{"formula": "lanthanum yttrium rhodium germanide (LaYRh2Ge4)", "sg": "Immm", "xc": "r2SCAN", "real part of the dielectric function at 633 nm": 5.2, "ε″(633 nm)": 14}
{"formula": "Ruddlesden-Popper Ba2SnO4", "sg": "I4/mmm", "xc": "GW (G0W0 from r2SCAN)", "calculated electronic band gap [eV]": 4.80}